Calculated properties

amorphous SiO2 with 4.1 Si-CH3 per nm², C atom (in C11H20O2; bonded to H and 2 C) of reacted 2,2,6,6-tetramethyl-3,5-heptanedione (enol) (turned into C12H23O2 (with CH3 from the slab, on Si)), coverage 0.34 per nm² / r2SCAN ΔSCF on r2SCAN+rVV10 geometries (remark: not checked against measurements; one small patch, and a learned potential made the glass; other products may be lower) / core-level C 1s binding-energy shift (relative to C bonded to H and 2 C in gaseous Hthd): -1.26 eV / initial-state part of the C 1s shift (relative to C bonded to H and 2 C in gaseous Hthd): -0.48 eV / final-state (screening) part of the C 1s shift (relative to C bonded to H and 2 C in gaseous Hthd): -0.78 eV